With DFT (LDA), we obtain for C<sub>10</sub>H<sub>10</sub>F<sub>6</sub>ClN<sub>2</sub>P in C2/m (remark: doubtful) a m<sub>e</sub>* of 3.92 m₀.